Simulation summary

1. TaNi3 (010) on top of NbBO4 (110): r2SCAN+rVV10 interface dipole -1.89 eV
2. Bi2Te3/Sb2Te2Se van der Waals heterostructure: r2SCAN+rVV10 (remark: unreliable, as it has next to no gap) interface dipole -0.004 eV